Simulation summary

DFT-PBEsol predicts that YLaCd4 (F-43m) has a Voigt-Reuss-Hill Poisson ratio ν_VRH of 0.291, a polycrystalline longitudinal sound velocity of 3.661 km/s, a transverse wave speed cT in a polycrystalline solid of 1.988 km/s and a Debye temperature from elastic wave velocities of 228.9 K.

DFT-HSE06 gives AlPtW6 (Pm-3) a Voigt-Reuss-Hill Poisson ratio ν_VRH of 0.274, a polycrystalline longitudinal sound velocity of 5.398 km/s, a transverse wave speed cT in a polycrystalline solid of 3.013 km/s and a Debye temperature from elastic wave velocities of 401.4 K.

DFT-PBEsol predicts that Ni2W (Immm) has a Voigt-Reuss-Hill Poisson ratio ν_VRH of 0.318, a polycrystalline longitudinal sound velocity of 5.585 km/s, a transverse wave speed cT in a polycrystalline solid of 2.882 km/s and a Debye temperature from elastic wave velocities of 419.6 K.

DFT-PBEsol predicts that LiNbOsSn (F-43m) has a Voigt-Reuss-Hill Poisson ratio ν_VRH of 0.306, a polycrystalline longitudinal sound velocity of 5.149 km/s, a transverse wave speed cT in a polycrystalline solid of 2.722 km/s and a Debye temperature from elastic wave velocities of 362.8 K.

DFT-PBEsol gives FeGaLa6O2 (Fm-3m) (remark: not the ground state) a Voigt-Reuss-Hill Poisson ratio ν_VRH of 0.308, a polycrystalline longitudinal sound velocity of 4.091 km/s, a transverse wave speed cT in a polycrystalline solid of 2.155 km/s and a Debye temperature from elastic wave velocities of 249.0 K.

DFT-r2SCAN gives CuPt2Co (Pmmm) a Voigt-Reuss-Hill Poisson ratio ν_VRH of 0.329, a polycrystalline longitudinal sound velocity of 4.560 km/s, a transverse wave speed cT in a polycrystalline solid of 2.300 km/s and a Debye temperature from elastic wave velocities of 322.8 K.

DFT-PBEsol predicts that Y2RuP (Amm2) has a Voigt-Reuss-Hill Poisson ratio ν_VRH of 0.306, a polycrystalline longitudinal sound velocity of 5.102 km/s, a transverse wave speed cT in a polycrystalline solid of 2.697 km/s and a Debye temperature from elastic wave velocities of 329.5 K.

DFT-PBEsol predicts that Ta3HfCN3 (Pm-3m) has a Voigt-Reuss-Hill Poisson ratio ν_VRH of 0.281, a polycrystalline longitudinal sound velocity of 6.160 km/s, a transverse wave speed cT in a polycrystalline solid of 3.398 km/s and a Debye temperature from elastic wave velocities of 510.1 K.

DFT-PBEsol predicts that ordered Ti1.5Hf0.5In (P4/mmm) has a Voigt-Reuss-Hill Poisson ratio ν_VRH of 0.270, a polycrystalline longitudinal sound velocity of 4.811 km/s, a transverse wave speed cT in a polycrystalline solid of 2.700 km/s and a Debye temperature from elastic wave velocities of 336.1 K.

DFT-PBEsol gives K2SBr6 (Fm-3m) a Voigt-Reuss-Hill Poisson ratio ν_VRH of 0.291, a polycrystalline longitudinal sound velocity of 2.655 km/s, a transverse wave speed cT in a polycrystalline solid of 1.442 km/s and a Debye temperature from elastic wave velocities of 155.4 K.

DFT-PBEsol predicts that CsPd2H (Fd-3m) has a Voigt-Reuss-Hill Poisson ratio ν_VRH of 0.364, a polycrystalline longitudinal sound velocity of 3.433 km/s, a transverse wave speed cT in a polycrystalline solid of 1.589 km/s and a Debye temperature from elastic wave velocities of 203.8 K.

DFT-r2SCAN gives cubic perovskite NbCaO3 (Pm-3m) a Voigt-Reuss-Hill Poisson ratio ν_VRH of 0.339, a polycrystalline longitudinal sound velocity of 7.809 km/s, a transverse wave speed cT in a polycrystalline solid of 3.858 km/s and a Debye temperature from elastic wave velocities of 551.7 K.

DFT-PBEsol predicts that CuPd2Pt (Cmmm) has a Voigt-Reuss-Hill Poisson ratio ν_VRH of 0.337, a polycrystalline longitudinal sound velocity of 4.815 km/s, a transverse wave speed cT in a polycrystalline solid of 2.390 km/s and a Debye temperature from elastic wave velocities of 331.6 K.

DFT-PBEsol predicts that NbMoSi2 (Imm2) has a Voigt-Reuss-Hill Poisson ratio ν_VRH of 0.324, a polycrystalline longitudinal sound velocity of 6.628 km/s, a transverse wave speed cT in a polycrystalline solid of 3.383 km/s and a Debye temperature from elastic wave velocities of 450.6 K.

PET-OMAD-S (machine-learned potential) gives half-Heusler NiTiGe a Voigt-Reuss-Hill Poisson ratio ν_VRH of 0.266, a polycrystalline longitudinal sound velocity of 6.172 km/s, a transverse wave speed cT in a polycrystalline solid of 3.485 km/s and a Debye temperature from elastic wave velocities of 472.4 K.

BLYP gives AlNbO4 (F-43m) a Voigt-Reuss-Hill Poisson ratio ν_VRH of 0.392, a polycrystalline longitudinal sound velocity of 7.503 km/s, a transverse wave speed cT in a polycrystalline solid of 3.159 km/s and a Debye temperature from elastic wave velocities of 364.5 K.

DFT-r2SCAN gives TiSeTe (F-43m) a Voigt-Reuss-Hill Poisson ratio ν_VRH of 0.291, a polycrystalline longitudinal sound velocity of 3.435 km/s, a transverse wave speed cT in a polycrystalline solid of 1.864 km/s and a Debye temperature from elastic wave velocities of 209.4 K.

DFT-PBEsol predicts that ordered PdIn0.5Al0.5 (Fm-3m) has a Voigt-Reuss-Hill Poisson ratio ν_VRH of 0.407, a polycrystalline longitudinal sound velocity of 4.565 km/s, a transverse wave speed cT in a polycrystalline solid of 1.811 km/s and a Debye temperature from elastic wave velocities of 244.1 K.

vdW-DF-cx gives AlCoVLi (F-43m) a Voigt-Reuss-Hill Poisson ratio ν_VRH of 0.234, a polycrystalline longitudinal sound velocity of 7.272 km/s, a transverse wave speed cT in a polycrystalline solid of 4.283 km/s and a Debye temperature from elastic wave velocities of 621.6 K.

DFT-r2SCAN gives NiCoFe3 (Cmcm) a Voigt-Reuss-Hill Poisson ratio ν_VRH of 0.312, a polycrystalline longitudinal sound velocity of 6.024 km/s, a transverse wave speed cT in a polycrystalline solid of 3.148 km/s and a Debye temperature from elastic wave velocities of 465.9 K.

DFT-PBEsol predicts that rock-salt ZrC (Fm-3m) has a Voigt-Reuss-Hill Poisson ratio ν_VRH of 0.210, a polycrystalline longitudinal sound velocity of 8.308 km/s, a transverse wave speed cT in a polycrystalline solid of 5.035 km/s and a Debye temperature from elastic wave velocities of 709.3 K. Experiment gives ZrC (Fm-3m) a Poisson's ratio of 0.196, a longitudinal speed of sound of 8.24 km/s (298 K) and a Debye temperature of 587 K (diffraction).

DFT-PBEsol predicts that IrAsTe (P2_13) has a Voigt-Reuss-Hill Poisson ratio ν_VRH of 0.246, a polycrystalline longitudinal sound velocity of 5.073 km/s, a transverse wave speed cT in a polycrystalline solid of 2.945 km/s and a Debye temperature from elastic wave velocities of 361.1 K.

DFT-PBEsol gives cubic NbBaO3 (pressurized to 5 GPa) a Voigt-Reuss-Hill Poisson ratio ν_VRH of 0.289, a polycrystalline longitudinal sound velocity of 7.053 km/s, a transverse wave speed cT in a polycrystalline solid of 3.842 km/s and a Debye temperature from elastic wave velocities of 539.4 K.

DFT-r2SCAN gives LaGdON (P2/m) a Voigt-Reuss-Hill Poisson ratio ν_VRH of 0.255, a polycrystalline longitudinal sound velocity of 5.557 km/s, a transverse wave speed cT in a polycrystalline solid of 3.185 km/s and a Debye temperature from elastic wave velocities of 415.8 K.